First-principles data

* zinc-blende GaP (F-43m), S on P's site next to Zn on Ga's site, charge 0: DFT-r2SCAN avg. Bader charge (3 P sites, 2.9 Å from defect center) -0.81 e, avg. Bader charge (3 Ga sites, 3.0 Å from defect center) 0.87 e, avg. Bader charge (2 P sites, 4.0 Å from defect center) -0.80 e, avg. Bader charge (3 Ga sites, 4.8 Å from defect center) 0.80 e, avg. Bader charge (3 P sites, 4.9 Å from defect center) -0.80 e